Computed values

r²SCAN run on peroxide O-O bond arising from self-trapping of holes (net charge +2) in amorphous In-Ga-Zn-O with [In]:[Ga]:[Zn] = 3:1:1, on atoms within a few Å of an O site at the top of the valence band, originally bonded to Zn at 1.98 Å, Ga at 2.01 Å, In at 2.14 Å, In at 2.27 Å (remark: a learned potential made the glass; not checked against measurements, and a related check on crystals missed; a single hole may be bound too weakly; one site in one model) finished: (+2/+1) thermodynamic transition level below the conduction band edge = 1.04 eV, (+2/+1) thermodynamic transition level above the valence band edge = 0.02 eV
r²SCAN run on interstitial O in amorphous In-Ga-O with an In/Ga atomic ratio of 3/1, peroxo species when q = 0, r(O–In) = 2.13, 2.32, 2.38 Å and, for the partner atom, r(O′–In) = 2.14, 2.15 Å (remark: a learned potential made the glass; not checked against measurements, and a related check on crystals missed; a single hole may be bound too weakly; one site in one model; includes a lasting rearrangement of the glass) finished: (0/−1) thermodynamic transition level below the conduction band edge = 0.72 eV, (−1/−2) thermodynamic transition level below the conduction band edge = 0.74 eV, (0/−1) thermodynamic transition level above the valence band edge = 0.55 eV, (−1/−2) thermodynamic transition level above the valence band edge = 0.52 eV
DD-PBE0 run on a-InGaZnO (In:Ga:Zn = 4:2:3) with one O atom replaced by Cl, at the position of a host O atom formerly bound to In (2.07 Å), In (2.10 Å) and In (2.17 Å) (remark: a learned potential made the glass; not checked against measurements; one site in one model; the ion has left its site, so it's more like an interstitial near a neutral vacancy) finished: (+1/−1) thermodynamic transition level below the conduction band edge = -0.39 eV
HSE run on substitutional nitrogen impurity (N_O) in low-density (5.53 g cm⁻³) amorphous InGaZnO4, O site with d(O–Ga) = 1.85 Å and d(O–Zn) = 1.87, 1.97 Å in the defect-free cell (remark: a learned potential made the glass; not checked against measurements, and a related check on crystals missed; the RPA puts such levels lower in energy; one site in one model) finished: (+1/−1) thermodynamic transition level below the conduction band edge = 0.45 eV
HSE run on interstitial H in amorphous In-Zn-O with an In/Zn atomic ratio of 2/1, 168-atom cell, configuration 8 (remark: a learned potential made the glass; not checked against measurements; the RPA puts such levels lower in energy; corrected for the glass's own relaxation) finished: charge transition level ε(+1/-1) below the CBM using the lowest-energy site of each charge state (-1 state restricted to the hydride) = -1.34 eV, trap depth below E_C of the (+1/-1) level, with the energetically preferred site taken for each charge = -1.00 eV
r²SCAN run on interstitial H in amorphous Ga-Zn oxide (Ga:Zn = 2:1), 168-atom sample no. 3 (remark: a learned potential made the glass; not checked against measurements; the RPA puts such levels lower in energy) finished: charge transition level ε(+1/-1) below the CBM using the lowest-energy site of each charge state (-1 state restricted to the hydride) = -0.56 eV, trap depth below E_C of the (+1/-1) level, with the energetically preferred site taken for each charge = -0.46 eV
HISS run on a-InGaZnO (In:Ga:Zn = 1:1:2) with one O atom replaced by N, O site, original bond lengths Ga–O 1.92 Å, Zn–O 1.94 and 2.03 Å, In–O 2.20 Å (remark: a learned potential made the glass; not checked against measurements, and a related check on crystals missed; a single hole may be bound too weakly; one site in one model) finished: (+1/0) thermodynamic transition level below the conduction band edge = 1.52 eV, (0/−1) thermodynamic transition level below the conduction band edge = 1.47 eV, (+1/0) thermodynamic transition level above the valence band edge = 1.86 eV, (0/−1) thermodynamic transition level above the valence band edge = 1.90 eV
HISS run on interstitial O in amorphous In-Ga-O with an In/Ga atomic ratio of 1/1, at a site where it rests at charge 0 as a peroxide ion, with O bonded to In at 2.24 Å, In at 2.39 Å, In at 2.63 Å, and O bonded to In at 2.13 Å, In at 2.17 Å, Ga at 2.34 Å (remark: a learned potential made the glass; not checked against measurements, and a related check on crystals missed; a single hole may be bound too weakly; one site in one model; a lower form of another sort isn't counted) finished: (0/−1) thermodynamic transition level below the conduction band edge = 0.79 eV, (−1/−2) thermodynamic transition level below the conduction band edge = 2.13 eV, (0/−1) thermodynamic transition level above the valence band edge = 2.78 eV, (−1/−2) thermodynamic transition level above the valence band edge = 1.44 eV
HSE06 (relaxed in HSE06) run on O vacancy in amorphous In–Ga–O with a cation ratio In:Ga of 1:5, 180-atom cell, configuration 2 (remark: a learned potential made the glass; not checked against measurements; the RPA puts such levels lower in energy) finished: trap depth below E_C of the (+2/0) level, with the energetically preferred site taken for each charge = 0.12 eV
HSE06 (relaxed in HSE06) run on O-site N dopant in a-Ga2O3, at the position of a host O atom formerly bound to Ga (1.83 Å), Ga (1.91 Å) and Ga (1.92 Å) (remark: a learned potential made the glass; not checked against measurements, and a related check on crystals missed; one site in one model) finished: (+1/0) thermodynamic transition level below the conduction band edge = 2.12 eV, (0/−1) thermodynamic transition level below the conduction band edge = 1.43 eV, (+1/−1) thermodynamic transition level above the valence band edge = 1.73 eV, (+1/0) thermodynamic transition level above the valence band edge = 1.39 eV, (0/−1) thermodynamic transition level above the valence band edge = 2.07 eV
DD-PBE0 run on N on O's site in amorphous In-Ga-Zn oxide (In:Ga:Zn = 3:2:1), at an O site originally bonded to Ga at 1.87 Å, Zn at 2.04 Å, Zn at 2.09 Å, In at 2.10 Å (remark: a learned potential made the glass; not checked against measurements, and a related check on crystals missed; a single hole may be bound too weakly; one site in one model) finished: (0/−1) thermodynamic transition level below the conduction band edge = 1.56 eV, (0/−1) thermodynamic transition level above the valence band edge = 1.83 eV
HSE run on amorphous indium zinc oxide (1:2 In:Zn) with one O replaced by N, O site, original bond lengths 1.96 Å (Zn) and 2.22, 2.23, 2.26 Å (In) (remark: a learned potential made the glass; not checked against measurements, and a related check on crystals missed; a single hole may be bound too weakly; one site in one model) finished: (+1/0) thermodynamic transition level below the conduction band edge = 0.86 eV, (0/−1) thermodynamic transition level below the conduction band edge = 0.89 eV, (+1/0) thermodynamic transition level above the valence band edge = 1.13 eV, (0/−1) thermodynamic transition level above the valence band edge = 1.10 eV
r²SCAN run on interstitial O in amorphous Ga-Zn oxide (Ga:Zn = 5:1), at a site where it rests at charge 0 as a peroxide ion, with O bonded to Ga at 1.94 Å, Ga at 2.27 Å, and O bonded to Ga at 1.92 Å, Zn at 2.25 Å, Ga at 2.32 Å (remark: a learned potential made the glass; not checked against measurements, and a related check on crystals missed; a single hole may be bound too weakly; one site in one model) finished: (0/−1) thermodynamic transition level below the conduction band edge = 1.72 eV, (−1/−2) thermodynamic transition level below the conduction band edge = 1.45 eV, (0/−1) thermodynamic transition level above the valence band edge = 0.43 eV, (−1/−2) thermodynamic transition level above the valence band edge = 0.70 eV
HSE06 (relaxed in HSE06) run on a-InGaZnO (In:Ga:Zn = 2:1:2) with one O atom replaced by N, O site with d(O–Ga) = 1.90 Å and d(O–In) = 2.04, 2.11 Å in the defect-free cell (remark: a learned potential made the glass; not checked against measurements, and a related check on crystals missed; the RPA puts such levels lower in energy; one site in one model) finished: (+1/−1) thermodynamic transition level below the conduction band edge = 0.97 eV
HSE06 (relaxed in HSE06) run on a-InGaZnO (In:Ga:Zn = 10:1:1) with one O atom replaced by F, O site with d(O–Ga) = 1.87 Å and d(O–In) = 2.19, 2.31 Å in the defect-free cell (remark: a learned potential made the glass; not checked against measurements; one site in one model; includes a lasting rearrangement of the glass) finished: (+1/−1) thermodynamic transition level below the conduction band edge = -1.39 eV
r²SCAN run on N on O's site in amorphous In2O3, at an O site originally bonded to In at 2.12 Å, In at 2.13 Å, In at 2.26 Å, In at 2.36 Å (remark: a learned potential made the glass; not checked against measurements, and a related check on crystals missed; a single hole may be bound too weakly; one site in one model) finished: (+1/0) thermodynamic transition level below the conduction band edge = 0.26 eV, (0/−1) thermodynamic transition level below the conduction band edge = 0.36 eV, (+1/0) thermodynamic transition level above the valence band edge = 0.65 eV, (0/−1) thermodynamic transition level above the valence band edge = 0.56 eV
r²SCAN run on interstitial O2 molecule in a-GaZnO with Ga:Zn = 1:1, site adjoining a void, optimized at q = 0 to O2 of spin multiplicity 3, one O with a 2.46 Å bond to Zn, the other with no M–O bond (remark: a learned potential made the glass; not checked against measurements, and a related check on crystals missed; one site in one model) finished: (0/−2) thermodynamic transition level below the conduction band edge = 0.56 eV, (0/−1) thermodynamic transition level below the conduction band edge = 0.37 eV, (−1/−2) thermodynamic transition level below the conduction band edge = 0.75 eV
r²SCAN run on a-InGaZnO (In:Ga:Zn = 1:3:2) with one O atom replaced by F, in place of an O atom that had two Ga neighbors at 1.84 and 1.85 Å and one Zn neighbor at 1.99 Å (remark: a learned potential made the glass; not checked against measurements; one site in one model; the ion has left its site, so it's more like an interstitial near a neutral vacancy) finished: (+1/−1) thermodynamic transition level below the conduction band edge = -0.41 eV
HISS run on oxygen interstitial (O_i) in a-In-Ga-Zn-O with In:Ga:Zn = 1:2:1, at a site where it rests at charge 0 as a peroxide ion, with O bonded to Ga at 1.93 Å, Zn at 2.11 Å, and O bonded to Ga at 1.93 Å, In at 2.23 Å (remark: a learned potential made the glass; not checked against measurements, and a related check on crystals missed; a single hole may be bound too weakly; one site in one model) finished: (0/−1) thermodynamic transition level below the conduction band edge = 1.37 eV, (−1/−2) thermodynamic transition level below the conduction band edge = 1.71 eV, (0/−1) thermodynamic transition level above the valence band edge = 2.35 eV, (−1/−2) thermodynamic transition level above the valence band edge = 2.01 eV
dielectric-dependent range-separated hybrid r²SCAN run on Ag adsorbed on free-standing single-layer h-BN (remark: the conduction band edge is a weakly bound state; such values missed their lab check) finished: (+1/0) thermodynamic transition level below the conduction band edge = 5.39 eV
DD-PBE0 run on interstitial H in amorphous Ga-Zn oxide (Ga:Zn = 1:5), 150-atom sample no. 3 (remark: a learned potential made the glass; not checked against measurements) finished: charge transition level ε(+1/-1) below the CBM using the lowest-energy site of each charge state (-1 state restricted to the hydride) = -0.11 eV, trap depth below E_C of the (+1/-1) level, with the energetically preferred site taken for each charge = -0.03 eV
HSE06 (relaxed in HSE06) run on a-InGaZnO (In:Ga:Zn = 1:4:1) with one O atom replaced by N, in place of an O atom that had two Ga neighbors at 1.81 and 1.91 Å and one In neighbor at 2.12 Å (remark: a learned potential made the glass; not checked against measurements, and a related check on crystals missed; the RPA puts such levels lower in energy; one site in one model) finished: (+1/−1) thermodynamic transition level below the conduction band edge = 1.10 eV
DD-PBE0 run on a-InGaZnO (In:Ga:Zn = 2:1:3) with one O atom replaced by F, O site with d(O–Zn) = 1.89 Å and d(O–In) = 2.05, 2.12 Å in the defect-free cell (remark: a learned potential made the glass; not checked against measurements; one site in one model; includes a lasting rearrangement of the glass) finished: (+1/−1) thermodynamic transition level below the conduction band edge = -0.69 eV
HISS run on hydrogen interstitial (H_i) in a-In-Ga-Zn-O with In:Ga:Zn = 1:1:4, averaged across samples (remark: a learned potential made the glass; not checked against measurements) finished: charge transition level ε(+1/-1) below the CBM using the lowest-energy site of each charge state (-1 state restricted to the hydride) = -0.48 eV